With r²SCAN with independent particles and HSE06's gap, at long wavelengths, we obtain for BaNb6O16 in Amm2 a static birefringence Δn (IPA) of 0.288 and an independent-particle refractive index in the long-wavelength limit of 2.30.
Calculations on In₂BeF₄ in Pnma, #62 with r²SCAN with independent particles and HSE06's gap, at long wavelengths yield a static birefringence Δn (IPA) of 0.154 and an independent-particle refractive index in the long-wavelength limit of 1.95.
Calculations on Ca2RhH5 in I4mm with r²SCAN with independent particles and r²SCAN's gap, at long wavelengths yield a static birefringence Δn (IPA) of 0.520 and an independent-particle refractive index in the long-wavelength limit of 2.67.
With r²SCAN+rVV10 with independent particles and HSE06's gap, at long wavelengths, we obtain for Ba2ThS6 in P42/nmc a static birefringence Δn (IPA) of 0.100 and an independent-particle refractive index in the long-wavelength limit of 2.32.
With r²SCAN with independent particles and HSE06's gap, at long wavelengths, we obtain for Rb6(TeO3)TeF2 in Cm a static birefringence Δn (IPA) of 0.043 and an independent-particle refractive index in the long-wavelength limit of 1.78.
With r²SCAN+rVV10 with independent particles and HSE06's gap, at long wavelengths, we obtain for LaSr₃SbTe₃ in P4/mmm, #123 a static birefringence Δn (IPA) of 0.380 and an independent-particle refractive index in the long-wavelength limit of 2.92.
Calculations on Ca(N3)2 in Fddd with r²SCAN+rVV10 with independent particles and HSE06's gap, at long wavelengths yield a static birefringence Δn (IPA) of 0.669 and an independent-particle refractive index in the long-wavelength limit of 1.94.
Calculations on Cd₂SI₂ in R-3m, #166 with r²SCAN+rVV10 with independent particles and r²SCAN+rVV10's gap, at long wavelengths yield a static birefringence Δn (IPA) of 0.012 and an independent-particle refractive index in the long-wavelength limit of 2.53.
Calculations on Ra₃B₂Se₆ in R-3c, #167 with r²SCAN+rVV10 with independent particles and HSE06's gap, at long wavelengths yield a static birefringence Δn (IPA) of 0.334 and an independent-particle refractive index in the long-wavelength limit of 2.20.
With r²SCAN+rVV10 with independent particles and G0W0's gap, at long wavelengths, we obtain for NbNaTe₂ in P-6m2, #187 a static birefringence Δn (IPA) of 0.819 and an independent-particle refractive index in the long-wavelength limit of 3.68.
Calculations on Mo₂Sb₃BO₁₂ in C2/c, #15 with r²SCAN with independent particles and HSE06's gap, at long wavelengths yield a static birefringence Δn (IPA) of 0.169 and an independent-particle refractive index in the long-wavelength limit of 2.28.
With r²SCAN+rVV10 with independent particles and r²SCAN+rVV10's gap, at long wavelengths, we obtain for BiSeBr in Pmn2₁, #31 a static birefringence Δn (IPA) of 0.303 and an independent-particle refractive index in the long-wavelength limit of 3.14.